Calculated properties

monoclinic Hf₄InN in P2/m by r2SCAN → C46 13.2 GPa
tetragonal CoPt₂ in I4/mmm by r2SCAN → average interband ε₂ between 800 and 2500 nm 53
monoclinic Ca₃MnBr₂Cl₆ in C2/m by r²SCAN+U+rVV10 → unsigned quadrupole coupling constant (QCC) of Br 67.9 MHz, max. NQR freq. (Br) 38.8 MHz
RbFeSe2 in C2/c by r²SCAN with spin–orbit coupling → magnetocrystalline anisotropy constant 0.061 MJ/m³, E_MAE 0.044 meV per magnetic atom
tetragonal La₂ScPt₄Ge₃ in P4̄m2 by r2SCAN → L* value 70, CIELAB a* 3, b* -3, CIELAB chroma C* 4
monoclinic Tl₂NpI₄Br₂ in C2/m by r²SCAN+rVV10 → electron DOS mass m_de 11 m₀, N_c at room temperature 8.7e+20 per cm³, energy offset of the next same-spin conduction band 0.01 eV, effective mass of a hole (m*_h) 3.6 m₀, density-of-states mass m_d* for holes 4.3 m₀, valence band effective density of states N_v at room temperature 2.2e+20 per cm³
CrRh4Zn3 in Pmmm by r2SCAN → average QTAIM atomic volume of Cr 9.7 Å^3, average QTAIM atomic volume of Rh 16.4 Å^3, average QTAIM atomic volume of Zn 10.6 Å^3
tetragonal LaNi₂Si₂N in I4/mmm by r2SCAN → g(E_F) 0.49 per eV per atom
orthorhombic CuGaZrSe₃ in Cmcm by r²SCAN shifted to the HSE06 gap → n_∞ 3.56, high-frequency dielectric constant 12.7, index of refraction at 589 nm 4.38, Δn(λ → ∞) 0.346, birefringence at 589 nm 0.746, energy at which direct absorption first reaches 1 per micrometre 1.03 eV
Sr3Sb2Te2S4 in R-3m by HSE06 → theoretical band gap 1.27 eV
monoclinic Ti₂NbSe₆ in C2/m by r²SCAN+rVV10 → C44 30.9 GPa, C55 33.2 GPa, C66 21.8 GPa, C15 11.7 GPa, C25 7.9 GPa, C35 26.3 GPa
LaRu4P4 in P4/mmm by r2SCAN → ħω_p 2.81 eV, root mean square (RMS) electron velocity on the Fermi surface 3.47 ×10⁵ m/s, resistivity–mean free path product (ρλ) 23.2 ×10⁻¹⁶ Ω m², lowest plasma frequency ω_p 2.50 eV, largest principal plasma frequency 2.95 eV, resistivity × MFP along the best axis 21.5 ×10⁻¹⁶ Ω m²
Sc3Ni2Ru in P4/mmm by r2SCAN → shortest Sc–Ni distance 2.71 Å, shortest Sc–Ru distance 2.74 Å
monoclinic BaLa₄Mn₅O₁₅ in C2/m by r²SCAN+U → Ba 5p electron count per atom (filled states) 5.9, E_F-referenced center of mass of the occupied Ba 5p partial DOS -12.21 eV, La 5d electron count per atom (filled states) 1.1, E_F-referenced center of mass of the occupied La 5d partial DOS -4.46 eV, La 4f electron count per atom (filled states) 0.2, E_F-referenced center of mass of the occupied La 4f partial DOS -3.50 eV
La3As2S in Immm by r²SCAN+rVV10 → La 5d electron count per atom (filled states) 2.0, La 4f electron count per atom (filled states) 0.2, E_F-referenced center of mass of the occupied La 4f partial DOS -2.28 eV, As 4s electron count per atom (filled states) 1.5, E_F-referenced center of mass of the occupied As 4s partial DOS -10.43 eV, As 4p electron count per atom (filled states) 3.8
trigonal NaAgMoCl₆ in P3̄1c by r²SCAN+U → electron DOS mass m_de 2.0 m₀, N_c at room temperature 7.3e+19 per cm³, energy offset of the next same-spin conduction band 0.00 eV, separation between the spin-up and spin-down conduction band minima 1.32 eV, effective mass of a hole (m*_h) 2.3 m₀, density-of-states mass m_d* for holes 4.3 m₀